{"formula": "In2TeS", "sg": "Pmn21", "case": "(110) surface, 7.8 Å film", "xc": "PBE", "ionization potential [eV]": 5.41}
{"formula": "InAgSSe", "sg": "R3m, #160", "case": "(11-20) slab, 7.7 Å thick layer", "xc": "PBEsol", "ionization potential [eV]": 5.53}
{"formula": "ordered Cd0.5Zn0.5Cl2", "sg": "C2/m, #12", "case": "2D sheet, 1 ML", "xc": "PBEsol+D3(BJ)", "ionization potential [eV]": 7.90}
{"formula": "ordered Ga0.5Al0.5As", "sg": "Cm, #8", "case": "(0 1 0) slab, 4.0 Å thick layer", "xc": "PBEsol", "ionization potential [eV]": 5.67}
{"formula": "YScN2", "sg": "C2/m", "case": "(010) surface, 6.6 Å film", "xc": "LDA", "ionization potential [eV]": 2.97}
{"formula": "ordered MoSe1.25S0.75", "sg": "Cm, #8", "case": "2D sheet, 1 ML", "xc": "r2SCAN+rVV10", "remark": "doubtful", "ionization potential [eV]": 5.67}
{"formula": "θ-Al2O3", "sg": "C2/m, #12", "case": "(1 0 0) slab, 11.5 Å thick layer", "xc": "PBE+D4", "ionization potential [eV]": 6.92}
{"formula": "M'-TaYO4", "sg": "P2/c, #13", "case": "(0 1 0) slab, 16.3 Å thick layer", "xc": "HSE06@PBE", "ionization potential [eV]": 8.84}
{"formula": "MgCdZn2O4", "sg": "P3m1", "case": "(11-20) surface, 6.6 Å film", "xc": "PBEsol", "ionization potential [eV]": 5.70}
{"formula": "GeSi2N4", "sg": "P2_1/m, #11", "case": "(0 1 0) slab, 4.5 Å thick layer", "xc": "HSE06@PBE", "ionization potential [eV]": 6.78}
{"formula": "ZrSe2", "case": "2D sheet", "xc": "HSE03", "ionization potential [eV]": 5.92}
{"formula": "cubic K2SiF6", "case": "(1 1 0) slab, 11.4 Å thick layer", "xc": "PBE", "ionization potential [eV]": 8.24}
{"formula": "Ga3P2As", "sg": "P3m1, #156", "case": "(11-20) slab, 5.8 Å thick layer", "xc": "LDA", "ionization potential [eV]": 5.41}
{"formula": "ZnGaInO4", "sg": "R3m, #160", "case": "(11-20) slab, 8.4 Å thick layer", "xc": "r2SCAN", "remark": "doubtful: the cell's symmetry or starting geometry may have kept it from a lower structure", "ionization potential [eV]": 6.23}
{"formula": "zinc-blende GaN", "sg": "F-43m, #216", "case": "(1 1 0) slab, 7.9 Å thick layer", "xc": "HSE06@PBE", "ionization potential [eV]": 6.63, "lab value": "GaN (P63mc): ionisation energy = 7.5 eV (p-type; sum of electron affinity and band gap)"}
{"formula": "Sn4PbSe5", "sg": "I4/mmm, #139", "case": "(1 1 0) slab, 12.0 Å thick layer", "xc": "PBEsol", "ionization potential [eV]": 4.08}
{"formula": "In3PSb2", "sg": "Imm2", "case": "(010) surface, 20.1 Å film", "xc": "PBE+D3(BJ)", "ionization potential [eV]": 4.55}
{"formula": "TiPtSi", "sg": "Pnma", "case": "(010) surface, 3.8 Å film", "xc": "HSEsol", "ionization potential [eV]": 4.58}
{"formula": "AuAgS", "sg": "Cmcm, #63", "case": "(1 0 0) slab, 6.7 Å thick layer", "xc": "WC", "ionization potential [eV]": 5.17}
{"formula": "HfS3", "sg": "P21/m", "case": "sheet, 3 layers", "xc": "r2SCAN", "ionization potential [eV]": 6.20}
{"formula": "ZnSnSeTe", "sg": "R3m, #160", "case": "(11-20) slab, 6.1 Å thick layer", "xc": "PBE", "ionization potential [eV]": 4.76}
{"formula": "Mg2CdZnO4", "sg": "P4mm", "case": "(110) surface, 4.4 Å film", "xc": "HSE06@PBE", "ionization potential [eV]": 6.32}
{"formula": "ordered Mg0.5Zn0.5O", "sg": "Cm, #8", "case": "(0 1 0) slab, 8.2 Å thick layer", "xc": "PBE+D3", "ionization potential [eV]": 5.76}
{"formula": "hexagonal Na3Sb", "case": "(0001) slab, 14.3 Å thick layer", "xc": "PBE", "ionization potential [eV]": 2.83, "lab value": "Na3Sb (P63/mmc): ionisation energy = 3.1 eV (film, photoelectric threshold energy, photoemission threshold)"}